Calculated properties

compound; symmetry; method; energy offset between the first and second valence bands [eV]
Sr2HTeF; I-4m2, #119; r²SCAN; 0.94
In2Ca3As4; Pnnm, #58; r²SCAN+rVV10; 0.08
TlRb5F6; C2/m, #12; r²SCAN; 1.19
LaTlP2S6; P2_1/c, #14; r²SCAN+rVV10; 0.00
Tl2CsBrF2; P2_1/m, #11; r²SCAN+rVV10; 0.13
Zr(C2O4)(OH)2; C2/c, #15; r²SCAN; 0.11
Ca2NaKBr6; R3, #146; r²SCAN+rVV10; 0.01
Zr2LiNa3O6; C2/m, #12; r²SCAN; 0.00
Ca6Sb3As; P21/c; r²SCAN+rVV10; 0.07
C11H9N3O4; P21/m; r²SCAN+rVV10; 0.00
AlGaRb2Se4; Fddd, #70; r²SCAN+rVV10; 0.00
ZnCsBr3; C2/m, #12; r²SCAN+rVV10; 0.13
BaSrCaMoO6; F-43m; r²SCAN; 0.00
Ca3Ba3As4P2; P-62m, #189; r²SCAN+rVV10; 0.00
Na2NHSO3; Pccn, #56; r²SCAN; 0.00
Ca3ZnO4; Cmmm; r²SCAN; 0.00